Computed values

With transition-state theory on r²SCAN+rVV10, we obtain for the reaction O-H* + HfCp(OMe)3 → O-Hf(C5H5)(OMe)2* + MeOH (HfCp(OMe)3 = (cyclopentadienyl)trimethoxohafnium) at a full inhibitor layer of acetic acid (bound by AcOH + OH* → C2H3O2* + H2O; 6.7 per nm²), less one molecule per cell, on amorphous HfO2 surface with an OH density of 6.7 nm⁻² (1.19 nm² cell, gas at 10 Pa) (remark: not checked against measurements; a spectator ligand has slipped on or left its metal; an unconfirmed saddle; one patch of a glass that a learned potential made; other bonds change too; with estimated vibrations) a common logarithm of the net per-site reaction rate in s⁻¹ at 150 °C, competition from other reactions ignored of -3.6, a common logarithm of the net per-site reaction rate in s⁻¹ at 250 °C, competition from other reactions ignored of -4.3 and a common logarithm of the net per-site reaction rate in s⁻¹ at 350 °C, competition from other reactions ignored of -4.8.